We ran OFR2 on CoNi5Si3 (Amm2) and found that its near-Fermi-level density of states (DOS, window half-width ≈ 0.2 eV) is 0.476 states/eV per atom.
We ran DFT-r2SCAN on TiMnIrNi (No. 131) (on the lattice of TiMnIrRu) and found that its near-Fermi-level density of states (DOS, window half-width ≈ 0.2 eV) is 0.706 states/eV per atom, its spin polarization near the Fermi level is -37.21 %, its elastic tensor component C11 is 240.9 GPa, its elastic tensor component C12 is 59.54 GPa, its elastic tensor component C13 is 174.9 GPa and its elastic tensor component C33 is 195.2 GPa.
We ran DFT-PBEsol on YIrAl6 (No. 123) and found that its near-Fermi-level density of states (DOS, window half-width ≈ 0.2 eV) is 0.353 states/eV per atom.
We ran DFT-HSE06 on Hf4Pt3Au (No. 6) and found that its near-Fermi-level density of states (DOS, window half-width ≈ 0.2 eV) is 0.302 states/eV per atom.
We ran LDA+SOC on Hf3IrAu2Al3 (No. 189) and found that its near-Fermi-level density of states (DOS, window half-width ≈ 0.2 eV) is 0.545 states/eV per atom.
When BaAg2As2 (No. 139) (on the lattice of BaMn2As2) is calculated with DFT-PBEsol, the near-Fermi-level density of states (DOS, window half-width ≈ 0.2 eV) is 0.487 states/eV per atom.
When NbFeAs (No. 189) is calculated with MS1 (remark: not the ground state; doubtful: it relaxed to a cell whose proportions differ from the given one's by over 8%), the near-Fermi-level density of states (DOS, window half-width ≈ 0.2 eV) is 0.611 states/eV per atom, the spin polarization near the Fermi level is 28.71 % and the highest spin moment of any atom is 1.845 Bohr magnetons.
When PdCu (No. 166) (at 9 GPa) is calculated with DFT (LDA), the near-Fermi-level density of states (DOS, window half-width ≈ 0.2 eV) is 0.427 states/eV per atom and the ⟨v_F⟩ is 6.902 10⁵ m/s.
When EuCuBi (P63/mmc) is calculated with DFT-r2SCAN (remark: doubtful: the average over energy may be far from the value at the Fermi level itself, and can even change the other way), the near-Fermi-level density of states (DOS, window half-width ≈ 0.2 eV) is 0.728 states/eV per atom and the spin polarization near the Fermi level is 98.39 %.
We ran OFR2 on MoSe2 (No. 11) (-3.6% biaxial strain in the (001) plane) and found that its near-Fermi-level density of states (DOS, window half-width ≈ 0.2 eV) is 0.262 states/eV per atom.
When ordered AsSbSe1.5Te1.5 (No. 6) is calculated with DFT-HSE06, the near-Fermi-level density of states (DOS, window half-width ≈ 0.2 eV) is 0.058 states/eV per atom.
When Ti4InPbN2 (No. 187) is calculated with DFT (LDA), the near-Fermi-level density of states (DOS, window half-width ≈ 0.2 eV) is 0.649 states/eV per atom.
When V7Rh (No. 139) (-1% biaxial strain in the (001) plane) is calculated with rMS-RPBEl (remark: doubtful: the average over energy may be far from the value at the Fermi level itself, and can even change the other way), the near-Fermi-level density of states (DOS, window half-width ≈ 0.2 eV) is 0.894 states/eV per atom.
When Sr2PtCoSi2 (No. 115) is calculated with MS-PBEl, the near-Fermi-level density of states (DOS, window half-width ≈ 0.2 eV) is 0.378 states/eV per atom.
When Sc2ZrTaN4 (No. 10) (+0.75% uniaxial strain along [001]) is calculated with TASK, the near-Fermi-level density of states (DOS, window half-width ≈ 0.2 eV) is 0.258 states/eV per atom.
When Cr3Pd (No. 223) (on the lattice of V3Pd) is calculated with r2SCAN+SOC (remark: doubtful), the near-Fermi-level density of states (DOS, window half-width ≈ 0.2 eV) is 0.717 states/eV per atom.
When Lu5SbBi4 (No. 87) (on the lattice of Y5SbBi4) is calculated with DFT-HSE06, the near-Fermi-level density of states (DOS, window half-width ≈ 0.2 eV) is 0.087 states/eV per atom.
When MoPt3 (No. 166) is calculated with DFT-HSE06, the near-Fermi-level density of states (DOS, window half-width ≈ 0.2 eV) is 0.584 states/eV per atom and the ⟨v_F⟩ is 7.034 10⁵ m/s.
We ran r2SCAN-L on NbAu6Ag (No. 12) and found that its near-Fermi-level density of states (DOS, window half-width ≈ 0.2 eV) is 0.463 states/eV per atom.
When Fe5Ge (No. 123) is calculated with DFT (LDA), the near-Fermi-level density of states (DOS, window half-width ≈ 0.2 eV) is 0.850 states/eV per atom, the spin polarization near the Fermi level is -40.25 % and the highest spin moment of any atom is 2.498 Bohr magnetons.
When RbIn2TiCl6 (R3) (+0.75% biaxial strain in the (0001) plane) is calculated with DFT-PBEsol, the near-Fermi-level density of states (DOS, window half-width ≈ 0.2 eV) is 0.677 states/eV per atom, the spin polarization near the Fermi level is 100 %, the highest spin moment of any atom is 0.871 Bohr magnetons, the energy relative to the unstrained structure is 0.265 meV atom⁻¹ and the average in-plane stress (tensile positive) is 0.142 GPa.
We ran TASK on Hf2VSn (No. 123) and found that its near-Fermi-level density of states (DOS, window half-width ≈ 0.2 eV) is 0.674 states/eV per atom and its ⟨v_F⟩ is 3.626 10⁵ m/s.
When CoPt2Pd2 (No. 139) is calculated with DFT (LDA), the near-Fermi-level density of states (DOS, window half-width ≈ 0.2 eV) is 1.302 states/eV per atom, the spin polarization near the Fermi level is -15.33 % and the highest spin moment of any atom is 1.990 Bohr magnetons.
We ran vdW-DF3-opt1 on IrPt4Al5 (No. 123) (on the lattice of IrCo4Al5) and found that its near-Fermi-level density of states (DOS, window half-width ≈ 0.2 eV) is 0.318 states/eV per atom.
When nickeline (NiAs) (+0.75% biaxial strain in the (0001) plane) is calculated with DFT (LDA), the near-Fermi-level density of states (DOS, window half-width ≈ 0.2 eV) is 0.576 states/eV per atom, the ⟨v_F⟩ is 5.386 10⁵ m/s, the energy relative to the unstrained structure is 1.118 meV atom⁻¹ and the average in-plane stress (tensile positive) is 1.868 GPa.
We ran DFT-r2SCAN on ordered Ta0.5Nb1.5PtSi2 (No. 8) and found that its near-Fermi-level density of states (DOS, window half-width ≈ 0.2 eV) is 0.322 states/eV per atom.
We ran DFT-r2SCAN on Nb3Cr (C2/m) and found that its near-Fermi-level density of states (DOS, window half-width ≈ 0.2 eV) is 0.942 states/eV per atom and its ⟨v_F⟩ is 4.342 10⁵ m/s.
When MgHfNi4 (F-43m) (-3.6% biaxial strain in the (001) plane, other dimensions held) is calculated with LAK, the near-Fermi-level density of states (DOS, window half-width ≈ 0.2 eV) is 0.612 states/eV per atom.
When MgPtNiIn (No. 216) (at 4 GPa) is calculated with revTPSS, the near-Fermi-level density of states (DOS, window half-width ≈ 0.2 eV) is 0.504 states/eV per atom and the ⟨v_F⟩ is 6.758 10⁵ m/s.
We ran DFT-HSE06 on Ga5N2AsSb2 (No. 119) and found that its near-Fermi-level density of states (DOS, window half-width ≈ 0.2 eV) is 0.083 states/eV per atom.
We ran r2SCAN+SOC on NbRu5Si4 (No. 123) and found that its near-Fermi-level density of states (DOS, window half-width ≈ 0.2 eV) is 0.356 states/eV per atom.
When RhPt5Ru4 (No. 123) is calculated with DFT-r2SCAN (remark: doubtful), the near-Fermi-level density of states (DOS, window half-width ≈ 0.2 eV) is 1.358 states/eV per atom.